{"formula": "ordered Cd0.75Zn0.25Se0.75Te0.25", "sg": "Cm", "case": "-0.75% axial strain in the [100] direction", "xc": "DFT-PBEsol", "calculated lowest direct bandgap [eV]": 0.413}
{"formula": "MgAg2SnS4 (magnesium silver tin sulfide)", "sg": "P-42m", "xc": "r2SCAN+D3(BJ)", "calculated lowest direct bandgap [eV]": 0.958}
{"formula": "ordered Ba0.25Sr0.5Ca0.25Se0.25S0.75", "sg": "Pm", "xc": "DFT-PBEsol", "average ε∞": 5.157, "n∞ (orientational average)": 2.271}
{"formula": "SeOF2", "sg": "P21/m", "xc": "DFT (LDA)", "calculated lowest direct bandgap [eV]": 3.613}
{"formula": "La2OS2", "sg": "P4/nmm", "xc": "DFT-r2SCAN", "directionally averaged hole effective mass (harmonic mean) [m_e]": 1.190}
{"formula": "FeGa2Si", "sg": "P63/mmc", "xc": "PBEsol+SOC", "near-Fermi-level density of states (DOS, window half-width ≈ 0.2 eV) [states/eV per atom]": 0.406}
{"formula": "PdZn3", "sg": "P63/mmc", "xc": "HSE12s", "near-Fermi-level density of states (DOS, window half-width ≈ 0.2 eV) [states/eV per atom]": 0.279}
{"formula": "Sc2InN3 (scandium indium nitride)", "sg": "P21/m", "xc": "DFT-r2SCAN", "Voigt–Reuss–Hill shear modulus [GPa]": 130.3, "polycrystalline Young's modulus (Hill) [GPa]": 321.9, "Poisson's ratio (Voigt–Reuss–Hill average)": 0.235, "polycrystalline longitudinal sound velocity [km s⁻¹]": 8.091, "polycrystalline transverse sound velocity [km s⁻¹]": 4.760}